Computed values

r²SCAN predicts that the 151Eu Mössbauer spectrum of EuOsRhB2 (#22) has a mean isomer shift δ with respect to EuF3 of -6.2 mm/s.
r²SCAN gives the 151Eu Mössbauer spectrum of RaEuTa2O7 (Immm) a mean isomer shift δ with respect to EuF3 of -11.4 mm/s.
r²SCAN gives the 151Eu Mössbauer spectrum of EuPd2Al3 (#191) a mean isomer shift δ with respect to EuF3 of -6.8 mm/s.
r²SCAN+rVV10 predicts that the 151Eu Mössbauer spectrum of Eu4Sb2O (I4/mmm) has a mean isomer shift δ with respect to EuF3 of -9.7 mm/s.
r²SCAN gives the 151Eu Mössbauer spectrum of Eu2VO4(SO4) (#119) a mean isomer shift δ with respect to EuF3 of -6.5 mm/s.
r²SCAN predicts that the 151Eu Mössbauer spectrum of LaEu3V4O16 (#21) has a mean isomer shift δ with respect to EuF3 of 1.4 mm/s.
r²SCAN predicts that the 151Eu Mössbauer spectrum of Eu4B4O11F2 (#15) has a mean isomer shift δ with respect to EuF3 of 0.4 mm/s.
r²SCAN predicts that the 151Eu Mössbauer spectrum of Eu2As6O11 (#1) has a mean isomer shift δ with respect to EuF3 of -13.3 mm/s.
r²SCAN+rVV10 predicts that the 151Eu Mössbauer spectrum of Eu2CdP2 (#36) has a mean isomer shift δ with respect to EuF3 of -9.7 mm/s.
r²SCAN gives the 151Eu Mössbauer spectrum of hilgardite-type Eu2B5O9Br a mean isomer shift δ with respect to EuF3 of -14.6 mm/s.
r²SCAN gives the 151Eu Mössbauer spectrum of Eu5Nb4O15 (#164) a mean isomer shift δ with respect to EuF3 of -12.4 mm/s.
r²SCAN+rVV10 gives the 151Eu Mössbauer spectrum of Eu11Cd6Sb12 (#12) a mean isomer shift δ with respect to EuF3 of -10.9 mm/s.